{"compound": "amorphous InGaZnO4 generated with a cooling rate of 3 K/ps", "system": "O atom (bonded to 1 In, 1 Ga and 1 Zn at 1.82 to 2.16 Å), melt-quench model no. 3, without defects", "method": "LAK on r2SCAN geometries", "remark": "such values missed their lab check; a learned potential made the glass", "¹⁷O C_Q [MHz]": -4.72}